First-principles data

Al4NPSb2 [R3m] was studied in LAK (remark: doubtful: it includes the strain energy of another functional's geometry), where its E_form equals -0.2 eV per atom.
ordered Sn0.75Ge0.25O2 [Pmm2] was studied in PW91 (remark: doubtful: it includes the strain energy of another functional's geometry), where its E_form equals -1.4 eV per atom.
Zn2Ge [Fd-3m] was studied in LDA (remark: doubtful: it includes the strain energy of another functional's geometry), where its E_form equals 0.2 eV per atom.
A sheet of SnSSe was studied in LDA (remark: doubtful: it includes the strain energy of another functional's geometry), where its E_form equals -0.1 eV per atom.
ordered Ni2Ge0.5Si0.5 [Pmn21] was studied in LAK (remark: doubtful: it includes the strain energy of another functional's geometry), where its E_form equals -0.3 eV per atom.
WMo5N6 [C2/m] was studied in PET-OMAD-S (machine-learned potential), where its E_form equals -0.6 eV per atom.
TaCo2 [Fd-3m] was studied in LDA (remark: doubtful), where its E_form equals -0.3 eV per atom.
Ti2LaKO6 [P4/mmm] (started as Amm2) was studied in MS2 (remark: doubtful: it includes the strain energy of another functional's geometry), where its E_form equals -3.2 eV per atom.